Computed values

r2SCAN+SOC gives Ca replacing Sr (Ca_{Sr}) (12-fold site) in Sr3Ba11 (C2/m, No. 12) (site fraction 1/6) a density of states within about 0.4 eV of the Fermi level of 1.720 states/eV per atom.
SCAN+rVV10 predicts that a neutral W monovacancy (v_{W}) (site 1 of 3) in W3VSe8 (Pmm2, No. 25) (24-atom simulation cell) has a density of states within about 0.4 eV of the Fermi level of 0.300 states/eV per atom.
DFT (r2SCAN) gives Hf replacing Ta (Hf_{Ta}) (site 3 of 4) in V2Ta4C3 (P3m1, No. 156) (site fraction 1/16) a density of states within about 0.4 eV of the Fermi level of 0.386 states/eV per atom.
hybrid DFT (HSE06) predicts that Ag replacing Ir (Ag_{Ir}) (14-fold site) in Al4NiIr2Ru (P4mm, No. 99) (site fraction 1/8) has a density of states within about 0.4 eV of the Fermi level of 0.195 states/eV per atom.
DFT-PBEsol predicts that Zn replacing Ga (Zn_{Ga}) in Ga2InCa5 (I4/mcm, No. 140) (doped with 12.5% zinc) has a density of states within about 0.4 eV of the Fermi level of 0.865 states/eV per atom.
r2SCAN+rVV10 gives As replacing Sb (As_{Sb}) in Y4SiSb2 (I-42d, No. 122) (site fraction 1/8) a density of states within about 0.4 eV of the Fermi level of 0.760 states/eV per atom.
r2SCAN+rVV10 gives Ni8LaP2 (C2/m, No. 12) a density of states within about 0.4 eV of the Fermi level of 0.723 states/eV per atom.
hybrid DFT (HSE06) gives Al3ZnNb2 (P6_3/mmc, No. 194) a density of states within about 0.4 eV of the Fermi level of 0.307 states/eV per atom.
DFT (r2SCAN) predicts that Cr3As (Pm-3n) has a density of states within about 0.4 eV of the Fermi level of 0.815 states/eV per atom.
hybrid DFT (HSE06) predicts that Co4AsSb3 (Pmm2, No. 25) has a density of states within about 0.4 eV of the Fermi level of 0.459 states/eV per atom.
DFT-PBEsol predicts that Zn replacing Ag (Zn_{Ag}) in AgNiMg2 (P4/mmm, No. 123) (site fraction 1/8) has a density of states within about 0.4 eV of the Fermi level of 0.419 states/eV per atom.
DFT (r2SCAN) predicts that a neutral Ti monovacancy (V_{Ti}) (site 2 of 5) in Ga3ZnTi12 (P4/mmm, No. 123) (32-atom simulation cell) has a density of states within about 0.4 eV of the Fermi level of 1.059 states/eV per atom.